Computed values

| Formula | System | Theory | Local moment on the solute [μB] | Change in the total moment from the defect [μB] |
|---|---|---|---|---|
| hcp Co | point defect Mo<sub>Co</sub> | RPBE | -0.6 | -4.8 |